DFT results

trirutile Bi2MgO6, substitutional Sb impurity at the Bi site, 25% Sb doping / r2SCAN+D3(BJ) / calculated energy of the lowest unoccupied state relative to the highest occupied state: 0.405 eV
rhombohedral MoNbTa3S10 (space group #160), neutral S vacancy defect (site 4 of 10), 45-atom supercell, elemental reference states / mBEEF (remark: doubtful: it includes the strain energy of another functional's geometry) / defect formation energy: 2.11 eV
Mo3VSe7Te (space group P3m1) / HSE06+D3(BJ) / maximum site-projected spin moment: 1.377 μB
rhombohedral HfTe2 (space group #166), 2D slab, layer count 1 / MS2 (remark: doubtful) / work function: 4.85 eV